Task: estimate the r2SCAN meta-GGA result for La2PdO2 (I4/mmm).
Answer: mean atomic volume 20.7 A^3/atom